Computed values

When K₃NpPu₃Se₈ (potassium neptunium plutonium selenide) in No. 166 is calculated with HSE, the calculated min. direct gap is 1.93 eV. We ran r²SCAN on C15 Al₂Er and found that its unscreened Drude plasma energy is 3.94 eV, its energy of the lowest-lying plasmon is 14.96 eV, its total solar absorptance of an opaque surface is 40 %, its luminous transmittance of a 10 nm thick film is 13 % and its mean ε2 over 800–2500 nm (interband only, no Drude term) is 32. When Hf₅TiC₅ (hafnium titanium carbide) in No. 12 is calculated with r²SCAN, the main component V_zz of the EFG tensor at Ti is 1.10 ×10²¹ V/m², the electric field gradient asymmetry η at the titanium nucleus is 0.68, the size of the Ti NMR quadrupolar coupling C_Q is 6.58 MHz and the highest ν_NQR(Ti) is 1.34 MHz. When the Ni-Ir-Pt compound Ni₄IrPt₅ in No. 123 is calculated with r²SCAN, the Fermi-level DOS projected onto Ni 3d orbitals (per eV per Ni atom) is 1.22, the Fermi-level DOS projected onto Ir 5d orbitals (per eV per Ir atom) is 1.74 and the Fermi-level DOS projected onto Pt 5d orbitals (per eV per Pt atom) is 0.70.